compound	symmetry	case	method	remark	mobility of electrons in the photodiode [cm²/(V s)]	mobility of holes in the photodiode [cm²/(V s)]
CaMgAl$_4$C$_4$	P$\bar{3}$m1	wavelength: 405, thickness: 400, diameter: 20, bias: 0.8, gap: HSE06, bands: semilocal, shift: 0.2	AMSET (on r2SCAN's bands)	with an input set by hand	214.3	73.9